Computed values

Task: estimate the PBEsol result for Hf₀.₅Zr₀.₅O₂ in the polar orthorhombic Pca2_1 structure doped with Ge at 3.12% of cation sites and containing uncompensated O vacancies at 1.56% of O sites (zero stress, one Zr₁₆Hf₁₅GeO₆₃ SQS supercell, coherent switching path through the t-phase) (remark: not checked against measurements).
Answer: transition-state energy for polarization switching, relative to the initial polar state 46.8 meV per formula unit, ΔE between final and initial polarization states, E_final − E_initial, with dopants kept on their original sites 27.0 meV per formula unit and spontaneous polarisation along c, taken as half the switched charge 49.1 μC/cm²